DFT results

- Mg$_{2}$NiAg [Fm$\bar{3}$m, No. 225], point defect V$_{Mg}^{0}$, 32-atom simulation cell, with respect to the elemental phases: MS-PBEl defect formation energy 2.2 eV
- LaY$_{5}$Al$_{4}$ [P4/mmm, No. 123], point defect V$_{Al}^{0}$ (site 1 of 2), 40-atom simulation cell, with respect to the elemental phases: r²SCAN+SOC (remark: doubtful: it includes the strain energy of another functional's geometry) defect formation energy 1.3 eV
- La3Pt2NiIn3 [P31m], neutral In interstitial, 27-atom cell, from the pure elements: SOGGA (remark: doubtful: it includes the strain energy of another functional's geometry) defect formation energy 2.0 eV
- Sn$_{6}$GeO$_{8}$ [P6$_{3}$mc, No. 186], point defect V$_{O}^{0}$ (site 3 of 4), 30-atom simulation cell, with respect to the elemental phases: HSE defect formation energy 3.6 eV
- PdNiAuIn2 [P3m1], neutral Ni-on-Pd antisite (next to 4 Au, 4 In and 3 Pd), 30-atom cell, from the pure elements: BEEF-vdW (remark: doubtful: it includes the strain energy of another functional's geometry) defect formation energy 0.3 eV
- Ca$_{2}$Pt$_{7}$CuP$_{3}$ [I$\bar{4}$m2, No. 119], point defect V$_{P}^{0}$ (5-fold site), 26-atom simulation cell, with respect to the elemental phases: PET-OMAD-S (machine-learned potential) (remark: doubtful: the cell's symmetry or starting geometry may have kept it from a lower structure) defect formation energy 3.0 eV
- LiSr$_{3}$Ru$_{2}$O$_{9}$ [P$\bar{3}$, No. 147], point defect H$_{i}^{0}$, 45-atom simulation cell, with respect to the elemental phases: GGA-PBEsol defect formation energy -0.8 eV
- Ba$_{2}$Ag$_{3}$InAl$_{4}$ [P$\bar{4}$m2, No. 115], point defect V$_{Ba}^{0}$, 30-atom simulation cell, with respect to the elemental phases: r²SCAN+SOC (remark: doubtful: it includes the strain energy of another functional's geometry) defect formation energy 3.4 eV
- Pt$_{7}$Ag$_{5}$ [P2/m, No. 10], point defect V$_{Pt}^{0}$ (next to 7 Ag and 5 Pt), 24-atom host supercell, Pt-rich regime: HSE (remark: doubtful: it includes the strain energy of another functional's geometry) defect formation energy 0.9 eV
- Ga$_{8}$P$_{2}$As$_{3}$Sb$_{3}$ [P3m1, No. 156], point defect Sb$_{i}^{0}$, 48-atom simulation cell, with respect to the elemental phases: TM (remark: doubtful: it includes the strain energy of another functional's geometry) defect formation energy 2.3 eV
- TaW$_{3}$SSe$_{7}$ [P3m1, No. 156], point defect Ta$_{W}^{0}$ (site 1 of 3), 36-atom simulation cell, with respect to the elemental phases: vdW-DF3-opt1 (remark: doubtful: it includes the strain energy of another functional's geometry) defect formation energy -0.7 eV
- Sr$_{2}$PtH$_{6}$ [Cmce, No. 64], point defect H$_{i}^{0}$, 36-atom simulation cell, with respect to the elemental phases: r²SCAN (remark: doubtful) defect formation energy 1.1 eV
- InAl2BP4 [Pm], neutral P vacancy (site 4 of 4), 32-atom cell, from the pure elements: GGA-PBEsol defect formation energy 1.8 eV
- Fe$_{2}$IrZn [Cmmm, No. 65], point defect Ir$_{Zn}^{0}$, 32-atom simulation cell, with respect to the elemental phases: MACE-MPA-0 (machine-learned potential) defect formation energy 0.1 eV
- LaPt [Cmcm, No. 63], point defect La$_{Pt}^{0}$, 24-atom host supercell, La-rich regime: GGA-PBEsol defect formation energy 1.1 eV
- Si6CGe5 [Pm], neutral Ge vacancy (site 5 of 5), 24-atom cell, from the pure elements: r²SCAN defect formation energy 2.6 eV